Computed values

| Compound | Theory | Remark | Segregation energy referenced to the solute's lowest-energy site in bulk Mo (negative values favor segregation) [eV] |
|---|---|---|---|
| N diffusion along the Σ17 (530)[001] symmetric tilt grain boundary in bcc Mo | DFT-r2SCAN | this method missed its lab check | -1.95 |